Calculated properties

With harmonic transition-state theory on r2SCAN+rVV10//rev-vdW-DF2, we obtain for Al(CH3)3Cl* dissociation into Al(CH3)2Cl* and CH3* on W(110) (remark: the same calculation in rev-vdW-DF2 missed its lab check on barriers; a bond is so stretched that an adsorbate may be little more than its pieces) a log10 of the forward rate constant in s⁻¹ (200 °C) of 12.5, a log10 of the forward rate constant in s⁻¹ (300 °C) of 12.5 and a log10 of the forward rate constant in s⁻¹ (400 °C) of 12.5.